Simulation summary

compound; space group; system; functional; result
CO₂; C2; -; DFT-HSE06; calculated lowest direct bandgap 7.45 eV
NaBaWMoO₆; F4̄3m; -; r²SCAN+U; cell volume per atom 13 Å³/atom
CuGaSi₂; P3̄m1; -; DFT-r2SCAN; cell volume per atom 17 Å³/atom
Sc₂Br₃; C2/m; nonmagnetic calculation; r²SCAN+D4; cell volume per atom 28 Å³/atom
In5BiSe; P-3m1; -; r²SCAN+rVV10; "crystal density 7.01 g/cc; E_compound − E_competing phases 98 meV/atom; E_coh 2.74 eV per atom; DOS at the Fermi level 0.40 per eV per atom"
TaTcOsGe; F-43m; -; r²SCAN+rVV10; cell volume per atom 15 Å³/atom
CrGe2; Pnma; -; DFT-r2SCAN; net magnetic moment μ 0.0 μ_B/atom
MnP-type PdSi; Pnma; -; DFT-r2SCAN; "elastic shear modulus 67 GPa; modulus of elasticity 176 GPa"